Calculated properties

## SrNi₂P₂ (strontium nickel phosphide) (I4/mmm)
r2SCAN results
Fermi velocity (RMS average): 5.12 10⁵ m/s

## PtIrSe₄ (platinum iridium selenide) (P2/m)
r2SCAN results
Fermi velocity (RMS average): 6.52 10⁵ m/s
largest minus smallest plasma energy calculated with r2SCAN: 1.21 eV

## Ca4Ga3Te (Cmcm)
r2SCAN results
Fermi velocity (RMS average): 3.77 10⁵ m/s
middle plasma frequency divided by the lowest: 3.7

## ZrCuGe (zirconium copper germanide) (Pnma)
r2SCAN results
Fermi velocity (RMS average): 3.91 10⁵ m/s

## CaNi₂Ge₂ (calcium nickel germanide) (I4/mmm)
r2SCAN results
Fermi velocity (RMS average): 5.44 10⁵ m/s

## Mn-Ag-Hg compound Mn₂AgHg (Fm3̄m)
r2SCAN results
Fermi velocity (RMS average): 6.52 10⁵ m/s

## Ti-Ru-Cu compound Ti₇Ru₄Cu₄ (I4/mmm)
r2SCAN results
Fermi velocity (RMS average): 3.59 10⁵ m/s
middle plasma frequency divided by the lowest: 4.1

## Ta-Nb-Pd compound Ta₂NbPd₂ (I4/mmm)
r2SCAN results
Fermi velocity (RMS average): 4.66 10⁵ m/s

## antiperovskite InNTi₃
r2SCAN results
Fermi velocity (RMS average): 1.28 10⁵ m/s

## Mg₃Co₂Ge₃ (magnesium cobalt germanide) (Cmcm)
r2SCAN results
Fermi velocity (RMS average): 4.00 10⁵ m/s

## Y-Ru-Ga compound YRuGa₃ (Pm3̄m)
r2SCAN results
Fermi velocity (RMS average): 4.80 10⁵ m/s

## NbFeP (Pnma)
r2SCAN results
Fermi velocity (RMS average): 2.49 10⁵ m/s